Simulation summary

Mg4In2Ga3 (space group C2/m)
functional: r2SCAN
reflectance at 450 nm: 84 %
reflectance at 550 nm: 84 %
reflectance at 633 nm: 84 %
reflectance at 650 nm: 84 %